TiMg2GeSe6 (R3)
functional: rMS-RPBEl
formation energy: -0.75 eV per atom

Ga5Si (P-62m)
functional: PBEsol
lowest optical phonon at the zone centre (negative if imaginary): 32.33 cm⁻¹

PdLaGe2Si (I4mm), ε_biax = -1% in the (100) plane
functional: MACE-MPA-0 (machine-learned potential)
volume: 19.8 Å³ per atom

IrRuMoO6 (P3m1), ε_biax = +1% in the (0001) plane
functional: r2SCAN
lattice constant a: 3.515 Å
lattice constant c: 8.243 Å
density: 9.133 g/cm³
mean distance to the nearest neighbour: 2.072 Å
shortest distance from O to its first shell of neighbours: 2.031 Å
longest distance from O to its first shell of neighbours: 2.484 Å

Al8Ag2RhTi (P422), in the unit cell of TiRhCu2Al8
functional: MS0
density of states within about 0.4 eV of the Fermi level: 0.446 states/eV per atom

HfTiSi (P4/nmm), +2.4% uniaxial strain along [110]
functional: LDA
density of states within about 0.2 eV of the Fermi level: 0.788 states/eV per atom
energy relative to the unstrained cell: 6.218 meV/atom
uniaxial stress, positive in tension: 5.360 GPa

PbSi3CGe3 (Pmm2), ε_biax = +1.2% in the (100) plane
functional: GFN1-xTB (tight binding)
remark: without LO-TO splitting
highest zone-center phonon frequency: 714 cm⁻¹

Ti3ZrS8 (R-3m), at a pressure of 1.5 GPa
functional: HSE06
computed band gap: 0.32 eV

Ga2In2AsSb3 (Pmm2)
functional: N12
volume: 30.0 Å³ per atom

In2PSb (C2/m)
functional: PBEsol
transverse speed of sound in a polycrystal: 1.857 km/s
elastic Debye temperature: 215.9 K

Mg3GeTe4 (I-42m)
functional: r2SCAN
mean electron effective mass: 0.51 electron masses

InBr (Cmcm)
functional: AFQMC
cohesive energy: 2.822 eV/atom

SnMgPbTe3 (Imm2)
functional: PBEsol
density: 6.694 g/cm³
mean distance to the nearest neighbour: 3.037 Å
lattice constant a: 4.400 Å
lattice constant b: 6.281 Å
lattice constant c: 13.16 Å
mean distance from the Mg site to its 6 nearest neighbours: 3.032 Å

BN (F-43m), +0.75% shear deformation between [110] and [001]
functional: PBEsol
energy relative to the unstrained cell: 0.471 meV/atom
shear stress: 3.422 GPa

Rh2Cr (P6_3/mmc), ε_biax = -1% in the (11-20) plane
functional: SevenNet-l3i5 (machine-learned potential)
volume: 13.4 Å³ per atom

AuPtAl2Ba (I4mm)
functional: PBEsol
resistivity times mean free path, ρλ (along c): 23.21 10⁻¹⁶ Ω m²